Calculated properties

With rev-vdW-DF2, we obtain for H abstraction from CH3CH2OH* forming CH3CHOH* and H* on Rh(111) functionalized with 1.9 acac per nm² (1.57 nm² cell, acac: acetylacetonate) (remark: this method missed its lab check on clean surfaces' barriers) an Ea from the adsorbed reactant of 0.83 eV and a reverse activation energy relative to the separately adsorbed products of 0.61 eV.
Calculations on the surface reaction SiH(ads) → H(ads) + Si(ads) on Ir(100) with RPBE//rev-vdW-DF2 yield an Ea from the adsorbed reactant of 0.85 eV.
With r2SCAN+rVV10//rev-vdW-DF2, we obtain for the bond-breaking step CH3OH* → CH2OH* + hydrogen adatom on ruthenium (0001) with a preadsorbed CO density of 5.9 nm⁻² (lateral cell area: 1.02 nm²) (remark: the same calculation in rev-vdW-DF2 missed its lab check on clean surfaces' barriers) an Ea from the adsorbed reactant of 0.79 eV, a reverse activation energy relative to the separately adsorbed products of 0.96 eV and a coverage-induced shift of the transition-state energy from its clean-surface value, both relative to the gas phase of -0.15 eV.
With optB88-vdW//rev-vdW-DF2, we obtain for the decomposition of adsorbed BOC(CH3)(CHC(CH3)(O)) to adsorbed acetylacetonate and adsorbed atomic boron on the (111) surface of molybdenum (acac: acetylacetonate) (remark: the same calculation in rev-vdW-DF2 missed its lab check) an Ea from the adsorbed reactant of 0.82 eV.
With r2SCAN+rVV10//rev-vdW-DF2, we obtain for the bond-breaking step that turns adsorbed CH3CCH into adsorbed CH3CC plus hydrogen adatom on Al/Ru-terminated RuAl(110) (remark: the same calculation in rev-vdW-DF2 missed its lab check; the slab's lower magnetic state isn't used) an Ea from the adsorbed reactant of 1.13 eV and a transition-state energy relative to the gas-phase reactant of -2.22 eV.